DFT results

compound & symmetry & method & result \\
\hline
RbBiO$_{2}$ & #15 & the study of doping limits (r²SCAN, against HSE06's band edges) & p-type dopability limit above the valence band edge 0.32 eV \\
LaMgIn & #189 & DFT (r2SCAN) & computed electronic band gap 0.00 eV \\